- rearranged model of OH-containing a-InGaZnO₄ with HCl adsorbed at an areal density of 6.9 nm⁻², removal of one surface atom as InCl3(g), 1.16 nm² cell: rev-vdW-DF2//r2SCAN+rVV10 (remark: not checked against measurements; a rebuilt layer, which a real surface needn't reach; an upper bound; one patch of a glass that a learned potential made) removal energy (at the easiest site found, with any ligands taken from the surface) 2.38 eV